DFT results

According to ωB97X-D3(BJ), the transition state of the gas-phase reaction Ru(tmm)(CO)2 + HOSiH2OSiH2OH → RuH(OSiH2OSiH2OH)(tmm)(CO)2 (triplet path; second reactant: a molecular model of a pair of neighbouring silanols; surface modeled: silica; tmm: trimethylenemethane) has a Mayer bond order of the forming Ru-O bond of 0.30.